Simulation summary

Q: What does HSE06 ΔSCF on r²SCAN geometries give for an O atom (neighbours Ga at 1.85 Å (which has 4 O), In at 2.10 Å (5 O), In at 2.18 Å (6 O); 3.98 Å from the defect) at an O vacancy (charge +2; the missing O was bonded to 3 Ga; nearest metals Ga at 2.0 Å, Ga at 2.2 Å, Ga at 2.3 Å, Ga at 3.2 Å and In at 3.5 Å) in amorphous InGaO_x (In/Ga = 1/1) (remark: not checked against measurements; a learned potential made the glass; without the cell's charged background, about 0.2 eV higher per unit of positive charge)?
A: The core-level O 1s binding-energy shift (relative to its element's mean in the defect-free film) is -0.15 eV.

Task: estimate the r2SCAN meta-GGA result for nitrogen vacancy near the HfO2/GaN(0001) interface (1.5 Å deep in GaN, interface 1, Ga-face (0001) GaN/HfO2) (remark: one site in one model; one charge is only metastable; the defect moves or rebonds away from this site; includes a wider rearrangement of the stack; the same calculation in HSE06 missed its lab check).
Answer: transition level above valence band of GaN (+1/0) 4.08 eV and transition level above valence band of GaN (+1/-1) 3.07 eV

Task: estimate the r2SCAN meta-GGA result for an O atom (bonded to 2 In, 1 Ga and 1 Zn; 3.68 Å from the defect) at an O vacancy (charge 0; the missing O was bonded to 1 In and 2 Ga; nearest metals In at 1.6 Å, Ga at 1.8 Å, Ga at 2.1 Å, In at 2.9 Å and In at 3.6 Å) in a-In–Ga–Zn–O with cation ratio In:Ga:Zn = 2:3:1 (remark: not checked against measurements; a learned potential made the glass; with the core hole its sign may differ).
Answer: initial-state O 1s binding-energy shift (relative to its element's mean in the defect-free film) -0.41 eV and initial-state O 1s binding-energy shift (relative to the same atom without the defect) 0.14 eV

Task: estimate the rev-vdW-DF2 result for an ordered monolayer of the amine C10H6F17N (R-NH2 → RNH2*, R = 1H,1H,2H,2H-perfluorodecyl) on bare CoSi2(111), ending in a Si-Co-Si trilayer (Γ = 3.28 molecules nm⁻², 2/cell) (remark: this kind of calculation missed its lab check).
Answer: monolayer thickness (from the uncoated surface's top atom to the molecules', not counting H) 13.0 Å